Y2NiO4 [I4/mmm] / MACE-MPA-0 (machine-learned potential) / volume: 12.8 Å^3/atom
RuNiAl2 [P4mm], +1.5% uniaxial strain along [001] / SevenNet-l3i5 (machine-learned potential) / volume: 13.0 Å^3/atom